Simulation summary

Crystal, Space group, System, Method, Remark, Result
BeLi₂SiTe₄, No. 82, "Al replacing Be, 1 of 4 replaced", DFT-HSE06, doubtful: it includes the strain energy of another functional's geometry, ΔE_sub 1.0 eV
Au-Ag-Cu-In compound AuAgCuIn₃, No. 12, -, vdW-DF-cx, doubtful: it includes the strain energy of another functional's geometry, E_f 0.0 eV atom⁻¹
Sc-Pt-Zn compound ScPt₅Zn₄, No. 123, "(110) slab, 6.1 Å thick", DFT-PBEsol, -, surface energy γ 1.7 J/m²
Sn₄Pb₄ZnMgTe₁₀, No. 6, -, DFT-PBEsol, -, average nearest-neighbor distance around Mg (CN = 6) 3.026 Å; average nearest-neighbor distance around Zn (CN = 6) 3.019 Å
ScGaO3, P63/mmc, "neutral H interstitial, 30-atom cell, from the pure elements", vdW-DF-C09, doubtful: it includes the strain energy of another functional's geometry, formation energy E_f 1.2 eV
tin oxide SnO, No. 19, "(010) slab, 10.9 Å thick", DFT-HSE06, -, surface energy γ 0.5 J/m²
strontium aluminum vanadium oxide SrAlVO₅, No. 15, "neutral vanadium-on-Sr antisite, 32-atom supercell", DFT-PBEsol, -, total magnetic moment per cell 3 μ_B
Pt₃Ta₂S₂Se₈, No. 2, "Nb replacing Ta, 1 of 4 replaced", optB88-vdW, -, average DOS within approximately ±0.4 eV of the Fermi level 0.311 states/eV per atom
Ti-Ta compound Ti₈Ta, No. 139, "(110) slab, 6.1 Å thick", DFT-HSE06, -, calculated band gap Eg 0.0 eV
Cs2BiF6, Fm-3m, -, DFT-r2SCAN, -, E_f -2.6 eV atom⁻¹
molybdenum silicide MoSi₂, -, "(001)-oriented film, about 8 Å thick, with germanium in place of the outermost silicon", DFT-PBEsol, -, mean nearest-neighbor separation 2.596 Å; thickness t measured between outermost atomic centres 6.630 Å; nearest-neighbour separation between a substitutional atom and the host film 2.653 Å
Ag2Cr2SnS6, C2/m, "(110) surface, 10.3 Å film", DFT-PBEsol, -, VBM depth below vacuum 5.2 eV
nickel zirconium germanide Ni₂Zr₂Ge₃, No. 11, "Au replacing Ni, 1 of 8 replaced", DFT-HSE06, -, ΔE_sub 1.2 eV
Sb₃SeS₂, No. 1, -, rev-vdW-DF2, -, enthalpy of mixing ΔH_mix from the Imm2 end members SbSe and SbS 4.981 meV per atom
Cu-Al compound CuAl₇, No. 1, -, DFT-PBEsol, -, average DOS within approximately ±0.4 eV of the Fermi level 0.359 states/eV per atom
Hf-Ta-Ir compound HfTa₄Ir₅, No. 123, -, DFT-r2SCAN, -, calculated band gap Eg 0.0 eV
SnHf₂GeO₈, No. 35, "neutral Ge-on-Sn antisite, 48-atom supercell", DFT-HSE06, -, calculated widest band gap in the vicinity of the Fermi level 4.208 eV; calculated ε(lowest unoccupied) − ε(highest occupied) 4.208 eV
Y₄SiSb₂, No. 122, -, DFT-r2SCAN, -, average DOS within approximately ±0.4 eV of the Fermi level 0.770 states/eV per atom
AlGa₃SbAs₃, No. 38, -, DFT-r2SCAN, -, D_calc 4.963 g/cm³; mean nearest-neighbor separation 2.482 Å; a-axis length 4.103 Å; unit-cell edge length b 8.201 Å; c-axis length 11.59 Å; average nearest-neighbor distance around Sb (CN = 4) 2.591 Å
Hf-Co-Cu-Au compound Hf₃Co₂CuAu₂, No. 40, -, r2SCAN+rVV10, -, average DOS within approximately ±0.4 eV of the Fermi level 0.625 states/eV per atom
Ta-Nb compound TaNb₁₁, No. 71, "(001) slab, 14.8 Å thick", DFT-r2SCAN, -, mean nearest-neighbor separation 2.796 Å; extent of the slab's atomic coordinates along the surface normal 12.90 Å; minimum interatomic distance 2.739 Å
NaGdSe2, R-3m, "(11-20) surface, 8.3 Å film", optPBE-vdW, -, largest on-site spin moment 6.761 μ_B
Fe, -, "(0001)-oriented film, about 8 Å thick, with nickel in place of the outermost iron", DFT-HSE06, doubtful, E_vac − EF 4.4 eV
Zr4Co7Ge6, Im-3m, "neutral Zr-on-Co antisite (6-fold site), 34-atom cell, from the pure elements", SevenNet-0 (machine-learned potential), -, formation energy E_f 0.2 eV